DFT results

RPBE//rev-vdW-DF2 predicts that Ru(CH2CHCHCH2)(PhEt) adsorbed on Ru(0001) (PhEt: ethylbenzene) (remark: the same calculation in rev-vdW-DF2 missed its lab check; a bond is so stretched that an adsorbate may be little more than its pieces) has an adsorption energy (negative if bound) of -0.74 eV.
r2SCAN+rVV10//rev-vdW-DF2 predicts that MoH2Cp2 adsorbed on Mo(321) precovered with 1.8 (Cp) per nm² (1.67 nm² cell) (remark: the same calculation in rev-vdW-DF2 missed its lab check on clean surfaces; an adsorbate's ring lies on the surface, and has nearly left its metal; an adsorbed state may be short-lived; it may split as it lands) has an adsorption energy (negative if bound) of -3.80 eV and a change in adsorption energy from the clean surface (positive if weaker) of 1.26 eV.
r2SCAN+rVV10//rev-vdW-DF2 predicts that (CH₃)₂NNH₂ on CH₂CHCH₂-precovered Ir(111) (2.9 CH₂CHCH₂/nm²) (1.03 nm² cell) (remark: the same calculation in rev-vdW-DF2 missed its lab check on clean surfaces) has an adsorption energy (negative if bound) of -1.37 eV and a change in adsorption energy from the clean surface (positive if weaker) of 0.82 eV.